Computed values

- BiSbTe4 (P3m1): DFT-HSE06 calculated band gap 0.8 eV
- LiNbTeSe (No. 186): DFT-r2SCAN calculated band gap 0.7 eV
- HfW3O8 (No. 156), temperature: 300, grain: 50, mass of: Hf, mass: 47.9: Boltzmann equation in r²SCAN+U, with Hf's mass set to 47.9 off-diagonal fraction of the phonon thermal conductivity at 300 K in an r2SCAN+U BTE calculation with the mass of one atomic species changed 1.05 %, four-phonon scattering fraction for heat-carrying phonons at 300 K (BTE, r2SCAN+U, one element's mass changed) 2.0 %, mean free path above which phonons carry half of the heat at 300 K (Boltzmann transport equation, r²SCAN+U, altered mass for one element) 136.0 nm, κ_lat(300 K) along the a axis from the BTE with r2SCAN+U force constants and mass substitution on one element 20.72 W/m·K, κ_lat,b(300 K) from r²SCAN+U BTE calculations with the mass of one atomic species changed 20.72 W/m·K, r²SCAN+U Boltzmann transport lattice thermal conductivity κ_lat along c at 300 K with one element assigned a different mass 13.71 W/m·K
- Y4ZrRh2N (No. 15): DFT-PBEsol G 35 GPa, elastic modulus (E) 93 GPa
- LaPaO4 (R-3m): DFT-r2SCAN atomic volume 14 Å^3/atom
- TmTa3B8 (No. 191): DFT-r2SCAN (remark: 4f moments left out) magnetic moment 0.0 μB per atom
- YTa2O5N(310) surface (No. 33): DFT-r2SCAN surface energy γ 1.3 J/m2
- LaAgO2 (No. 166): DFT-r2SCAN compression modulus 99 GPa